Calculated properties

When aniline adsorbed on bare Cu2O(111) (molecularly adsorbed at 0.81 per nm²) is calculated with r2SCAN+rVV10, the substrate deformation energy E_def,sub is 0.40 eV, the adsorbate preparation energy is 0.07 eV, the interaction energy between the deformed adsorbate and the deformed surface is -2.28 eV and the Ec^nl contribution to E_ads is -0.47 eV.

When the surface reaction cyclo[CH2CH2CH2CHCH](ads) → cyclo[CH2CH2CHCHCH](ads) + H(ads) on Ir(211) is calculated with RPBE//rev-vdW-DF2 (remark: not checked against measurements), the ΔEr (each adsorbed species calculated separately) is -0.54 eV.

We ran r2SCAN+rVV10 on an adsorbed gold cluster of 3 atoms on clean TiC(100) (lowest-energy isomer identified, without surface reaction) (remark: this method missed its lab check) and found that its energy released per atom when isolated adatoms aggregate into the cluster (positive if exothermic) is 0.64 eV, its reaction energy for cluster(N) → cluster(N−1) + isolated adatom, all adsorbed is 1.30 eV, its E_f/atom, referenced to the bulk metal is 0.74 eV and its binding energy per atom relative to free atoms (positive = bound) is 3.08 eV.

We ran r2SCAN meta-GGA on interstitial O at the Σ3 (112)[1-10] symmetric tilt grain boundary in CsCl-type RuAl (one solute atom per 0.87 nm²) (remark: not checked against measurements; the host has moments that may be an artifact) and found that its ground-state-site segregation energy from an interstitial site in bulk RuAl (negative if energetically favourable) is -0.61 eV.

When the reaction Al(C2H5)2(Cp)* → Al(C2H5)2* + (Cp)* on Al/Rh-terminated RhAl(110) is calculated with RPBE//rev-vdW-DF2 (remark: this method puts whole depositions too far uphill), the ΔEr (each adsorbed species calculated separately) is -0.19 eV.

When an In atom (neighbours O at 2.09, 2.15, 2.18, 2.20, 2.25 and 2.26 Å; nearest metal Ga at 2.79 Å; 4.91 Å from the defect) at an O vacancy holding one H (charge 0; as H on metal; the missing O was bonded to 2 In and 1 Zn; nearest metals In at 1.9 Å, In at 2.3 Å, Zn at 2.4 Å, In at 3.2 Å and Zn at 3.3 Å) in amorphous InGaZnO4 of low density (5.53 g/cm³) is calculated with LAK on r2SCAN geometries (remark: a learned potential made the glass; this form is never the stable one in HSE06), the s-channel spin population in the atom's projector augmented-wave sphere is 0.002 electrons, the np↑ − np↓ within the atomic PAW sphere is 0.000 electrons and the nd↑ − nd↓ in the atom's PAW sphere is 0.001 electrons.

When an O vacancy near the interface of amorphous Al2O3 on amorphous InGaZn4O7 (0.2 Å into the amorphous InGaZn4O7 from interface 2, at a site bonded to 1 Al + 1 In + 1 Zn) is calculated with HSE06 hybrid DFT (remark: one site in one model; a metastable level; the glass itself may hold the carrier; this method missed its lab check; includes rebonding), the optical (vertical) transition level ε_opt(0→+1) with respect to the valence band maximum of amorphous InGaZn4O7 is 0.79 eV, the lattice relaxation energy following the vertical 0 → +1 transition is 1.30 eV and the ΔQ = (Σ mi ΔR_i²)^½ between charge states +1 and 0 is 16.2 amu^½ Å.

When the point defect O_{i} in MgO (charge +1, spin 1/2, about C2h symmetry, nucleus: O with 6 Mg at 2.10 to 2.13 Å, 2.58 Å from the atom with the most spin, mean of 4 alike) is calculated with r2SCAN on HSE06 geometries, the CQ(¹⁷O) is -0.36 MHz and the site spin magnetisation (Voronoi-cell integration) is 0.044 electrons.

When the point defect Ta_{i} in CuAu-ordered GaAlAs2 in P-4m2 (ordered alloy) is calculated with DD-RSH-CAM (remark: a lower state may be missing; this method missed its lab check on levels), the PL FWHM (300 K, electron capture, initial charge +2) is 0.23 eV.

We ran PBEsol on HSE06 geometries on a vacancy of Ga next to a vacancy of N in wurtzite GaN in P63mc (charge +2, spin 1, about Cs symmetry, nucleus: Ga with 4 N at 1.93 to 1.94 Å, 1.93 Å from the atom with the most spin, mean of 2 alike) (remark: the sign means little, as η is near 1) and found that its ⁶⁹Ga quadrupolar coupling constant CQ is -3.82 MHz.

We ran ωB97M-V/SMD//B3LYP-D4 with no outer waters on the aqueous conversion of [Y(C2H4NO2)(H2O)6]²⁺ (dodecahedral, singlet, ligand bound by 1 amine N and 1 carboxyl O) to [Y(C2H5NO2)(OH)(H2O)7]²⁺ (capped square antiprismatic, singlet, ligand bound by 1 carboxyl O, protonated at amine N) (balanced by liquid water; ligand, in any protonation state: glycinate) (remark: not checked against measurements) and found that its standard Gibbs energy change at 25 °C is 31.9 kJ/mol.

When the gas-phase reaction Ru(EtCp)Et(CO)2 → Ru(EtCp)(CO)2 + Et is calculated with a collision-limit estimate on r2SCAN-D4//PBE0-D3(BJ) (remark: not checked against measurements), the log10 k∞ (s⁻¹), upper bound, 200 °C is -1.6, the log10 k∞ (s⁻¹), upper bound, 300 °C is 2.3 and the log10 k∞ (s⁻¹), upper bound, 400 °C is 5.0.

When an O atom (bonded to 2 Ga and 1 Zn; to 3 Ga and 1 Zn without the defect; 3.44 Å from the defect) at interstitial H (charge -1; as a hydroxyl; nearest metals Ga at 2.4 Å, Ga at 2.5 Å, In at 2.6 Å, Ga at 2.7 Å and In at 2.9 Å) in amorphous 1:4:1 indium-gallium-zinc oxide is calculated with LAK on r2SCAN geometries (remark: such values missed their lab check; a learned potential made the glass; metals trap two of the electrons, and in HSE06 such forms are almost never as stable as charge +1; includes a lasting rearrangement of the glass), the ¹⁷O QCC (C_Q) is 5.02 MHz.

We ran ωB97M-V/C-PCM//B3LYP-D4 with no outer waters and a literature proton hydration energy on the aqueous equilibrium [TaO(OH)3(H2O)2] + H3P2O7⁻ + H⁺ ⇌ [Ta(H2P2O7)(OH)3(H2O)] + 2 H2O (ligand, in any protonation state: pyrophosphate) (remark: not checked against measurements, and ωB97M-V/SMD's mean absolute error on binding constants is 8.1 log units) and found that its log10 equilibrium constant (25 °C) is 17.6.

We ran HISS on a near-interface C dangling bond with three Si back-bonds at nitrided SiO2 on polar-face 4H-SiC (1.0 Å into the 4H-SiC from interface 2, the C face, (000-1), of 4H-SiC against nitrided SiO2) (remark: one site in one model; shallow levels aren't counted) and found that its q(EF = E_VBM), 4H-SiC is 0.00 e and its stable charge state at the CBM of 4H-SiC is -1 e.

When the gas-phase ligand exchange CoCl2 + BH3 → CoHCl + BH2Cl is calculated with ωB97X-D3(BJ), the newly formed Co–H bond distance in product 1 is 1.57 angstrom, the Mayer bond order of the first product's new cobalt–hydrogen bond is 0.96 and the Co Hirshfeld charge (first product) is 0.47 e.

When an O atom (bonded to 3 In and 1 Zn; 3.49 Å from the defect) at an O vacancy (charge +2; the missing O was bonded to 2 In and 1 Zn; nearest metals Zn at 2.2 Å, In at 2.3 Å, In at 2.7 Å, Zn at 3.2 Å and In at 3.3 Å) in amorphous In-Ga-Zn oxide (In:Ga:Zn = 5:1:3) is calculated with r2SCAN meta-GGA (remark: such values missed their lab check; a learned potential made the glass), the ¹⁷O QCC (C_Q) is -1.17 MHz and the η (EFG) is 0.65.

We ran DFT (PBEsol) on the point defect H_{C} in cubic diamond (C) (charge state -1, 2 unpaired electrons, off-center H) (remark: its small supercell probably lowers the symmetry; from a small supercell, whose images affect the defect strongly) and found that its closest H···C contact distance among C atoms adjacent to H or to its site before relaxation is 1.09 angstrom, its radial force constant for the shortest H–C contact (counting C atoms neighbouring H or its unrelaxed site) is 26.7 eV/Å², its hydrogen–carbon separation (2nd–3rd closest C atoms neighbouring H or its initial position) is 1.92 angstrom, its H–C stretching force constant for the 2nd to 3rd nearest C atoms among the neighbors of H and of its initial site is 0.1 eV/Å², its distance r(H–C) to the 4th nearest C (counting atoms neighbouring H or its site before relaxation) is 1.93 angstrom and its radial force constant for the 4th shortest H–C contact (counting C atoms neighbouring H or its unrelaxed site) is 1.2 eV/Å².

When the asymmetric 51.7° grain boundary (6 -8 5)/(2 0 -1) (Σ25) in fluorite CoSi2 is calculated with r2SCAN meta-GGA (remark: not checked against measurements; may depend on the cell's size), the grain boundary energy is 1.31 J/m2.

We ran HSE06 on r2SCAN geometries on a Zn atom (bonded to 4 O; 3.48 Å from the defect) at interstitial H (charge +1; as a hydroxyl; nearest metals Zn at 2.5 Å, In at 2.5 Å, In at 2.6 Å, Ga at 2.7 Å and In at 3.1 Å) in amorphous 2:1:1 indium-gallium-zinc oxide (remark: such values missed their lab check; a learned potential made the glass) and found that its ⁶⁷Zn C_Q is -25.7 MHz.

We ran B2GP-PLYP-D3(BJ)//ωB97X-D3(BJ) on the gas-phase dissociative electron attachment e⁻ + In(NEtMe)3 → In(NEtMe)2 + NEtMe⁻ (remark: not checked against measurements) and found that its thermochemical threshold at 0 K is 1.78 eV.

We ran ωB97M-V//ωB97X-D3(BJ) on the gas-phase dissociation P(CF3)⁺ (rearranged) → P⁺ + CF3 (remark: not checked against measurements) and found that its 0 K dissociation energy is 5.01 eV.

When an In atom (bonded to 6 O; 2.59 Å from the defect) at interstitial H (charge +1; as a hydroxyl; nearest metals Ga at 2.5 Å, In at 2.6 Å, In at 2.6 Å, In at 2.9 Å and In at 2.9 Å) in indium gallium oxide (amorphous, 1 In per 2 Ga) is calculated with r2SCAN meta-GGA (remark: such values missed their lab check, which had only other elements; a learned potential made the glass; includes a lasting rearrangement of the glass; the sign means little, as η is near 1), the C_Q(¹¹⁵In) is 209 MHz and the η (EFG) is 0.96.

We ran B3LYP-D4/C-PCM with no outer waters on the aqueous C6H7NO6²⁻ ion (singlet, protonated at amine N; ligand, in any protonation state: nitrilotriacetate) and found that its highest harmonic vibrational frequency is 3300 cm-1.